COOH* on Ru(10-11) by r2SCAN+rVV10//rev-vdW-DF2 (remark: the same calculation in rev-vdW-DF2 missed its lab check) => formation energy relative to H2O(g), CH4(g) and H2(g) 0.84 eV
a-SiO2 with an OH site density of 4.1 sites/nm², full inhibitor layer of CF3COOH (bound by CF3COOH + OH* → C2O2F3* + H2O), in-plane cell area 1.45 nm², areal density of 3.4 molecules/nm² by rev-vdW-DF2//r2SCAN+rVV10 (remark: r2SCAN+rVV10 missed its lab check on layers' densities and losses; one patch of a glass that a learned potential made; the slab has a lower form) => reaction energy per molecule, averaged over the layer 0.19 eV, reaction energy for returning the most weakly bound molecule to the layer 0.35 eV
3C-silicon carbide in No. 216, interstitial zinc, defects of charge +2, ignoring scattering from mobile carriers by r2SCAN + T-matrix and Boltzmann transport (remark: this method missed its lab check on dopants that give free carriers; the defect's scattering is probably a little low; may not be converged in the phonon mesh) => lattice thermal conductivity κL (300 K, 1e17 defects/cm³) 502 W/(m K), κ_lat(300 K) at a defect concentration of 1×10¹⁸ cm⁻³ 482 W/(m K), κ_lat(300 K) at a defect concentration of 1×10¹⁹ cm⁻³ 387 W/(m K), lattice thermal conductivity κL (300 K, 1e20 defects/cm³) 209 W/(m K)
(001)-oriented rock-salt MgO/CaO superlattice, alternating 3 and 1 cation layers, stress-free, space group P4/mmm by HSE06 on r2SCAN+rVV10 geometries (remark: not checked against measurements) => calculated Eg 5.59 eV
3-atom Co cluster on chlorinated monoclinic HfO2(-111), with 2.3 terminal Cl and 6.9 bridging Cl per nm², putative ground state, reactive adsorption included by r2SCAN+rVV10 (remark: this method missed its lab check; it reacts with the surface, and a lower structure may well be missing; the reference is hcp Co, though this method puts fcc lower) => energy per atom relative to the bulk metal 1.79 eV
single gas-phase pair of neutral Ga and Os atoms, interaction energy as a fraction of the bare internuclear repulsion, lowest state identified by scalar-relativistic r2SCAN (remark: not checked against measurements; lacks spin-orbit coupling, which matters here) => screening function φ(1 Å) 0.00508, screening function φ(1.1 Å) 0.00349, screening function φ(1.2 Å) 0.00240, screening function φ(1.3 Å) 0.00165, screening function φ(1.4 Å) 0.00111, screening function φ(1.5 Å) 0.000714
the gas-phase dissociative electron attachment e⁻ + GaMe2(NC4H8) → GaMe(NC4H8)⁻ + CH3, ligand: pyrrolidino by r2SCAN-D4//ωB97X-D3(BJ) (remark: not checked against measurements) => minimum energy thermochemically required for the reaction at 0 K 1.80 eV
amorphous In-Ga oxide (In:Ga = 1:5), O atom (bonded to 1 In and 2 Ga; 2.27 Å from the defect) at interstitial H (charge +1; as a hydroxyl; nearest metals Ga at 2.5 Å, Ga at 2.5 Å, Ga at 2.7 Å, Ga at 2.8 Å and Ga at 3.1 Å) by r2SCAN meta-GGA (remark: such values missed their lab check; a learned potential made the glass) => NQCC C_Q for ¹⁷O 4.78 MHz, quadrupolar asymmetry parameter ηQ 0.50
the gas-phase reaction LaH3 + H2O → LaH2(OH) + H2 by ωB97M-V//PBE0-D3(BJ) (remark: not checked against measurements; the reactants first form a complex; the barrier from the reactants' complex may be much higher) => HTS − ΣH(separated reactants) at 298 K, one step -95.2 kJ/mol, ΔG^‡ at 298 K, 1 bar for one step, referenced to isolated reactants -57 kJ/mol, ΔG^‡ at 500 K, 1 bar for one step, referenced to isolated reactants -31 kJ/mol, ΔG^‡ at 700 K, 1 bar for one step, referenced to isolated reactants -5 kJ/mol
Nb3Te4 in No. 176, relaxed using the r2SCAN functional by HSE06 hybrid DFT (remark: without dispersion, so weakly bound layers or chains may lie too far apart) => average Fermi velocity 3.29 ×10⁵ m/s
surface formed by adsorbing HBr on bare rutile TiO2(110) at an areal density of 2.6 nm⁻², removal of one surface atom as H2O(g), simulation cell with a 1.15 nm² cross-section parallel to the surface by rev-vdW-DF2//r2SCAN+rVV10 (remark: not checked against measurements; an upper bound; sensitive to the slab's thickness) => removal energy at the easiest site found, with any ligands taken from the surface 1.95 eV
carbon (C) in No. 227, interstitial iron by DD-RSH-CAM (remark: a lower state may be missing; less sure for a partly filled d or f shell; a charge may not be stable; this method missed its lab check) => (2+/+) defect level above the top of the valence band 0.23 eV, (2+/+) defect level below the bottom of the conduction band 5.33 eV, (-/2-) defect level above the top of the valence band 5.32 eV, (-/2-) defect level below the bottom of the conduction band 0.23 eV
amorphous 4:2:3 indium-gallium-zinc oxide, In atom (with a share of the trapped electrons; neighbours O at 2.13, 2.18, 2.19 and 2.32 Å; nearest metal In at 2.72 Å; 3.2 Å from the defect) at interstitial H (charge -1; as a hydroxyl; nearest metals Zn at 2.4 Å, Ga at 2.5 Å, Zn at 3.0 Å, In at 3.2 Å and Ga at 3.3 Å) by r2SCAN ΔSCF (remark: not checked against measurements; a learned potential made the glass; it may ionize in a larger cell; metals trap two of the electrons, and in HSE06 such forms are almost never as stable as charge +1; includes a lasting rearrangement of the glass; without the cell's charged background, about 0.2 eV higher per unit of positive charge) => In 3d XPS binding energy shift vs. the mean over In atoms in the defect-free film -0.46 eV
lone Rh atom on a substrate-free pristine 1T-HfSe2 single layer, initial adsorption site, periodic layer of 48 atoms per supercell by r2SCAN+rVV10 => HOMO energy relative to the vacuum level on the atom's side -5.43 eV, LUMO level, with the atom-side vacuum level as zero -5.21 eV
gas-phase ion-pair formation e⁻ + SiF3(Me-amd) → SiF2(Me-amd)⁺ + F⁻ + e⁻, Me-amd: N,N'-dimethylacetamidinato by r2SCAN-D4//ωB97X-D3(BJ) (remark: not checked against measurements) => minimum energy thermochemically required for the reaction at 0 K 8.43 eV
gaseous VOBr3, name: tribromooxovanadium by PBE0-D3(BJ)//ωB97X-D3(BJ) (remark: not checked against measurements) => vertical ionisation energy (VIE) 10.49 eV, ionization energy (adiabatic) 10.45 eV, EA_v 3.10 eV, adiabatic electron affinity 3.61 eV, vertical detachment energy (VDE) of the anion 3.99 eV